r2SCAN gives trigonal NaY₂Al₇C₇ (P3̄m1, trigonal) a net magnetic moment μ of 0.00 μB per atom.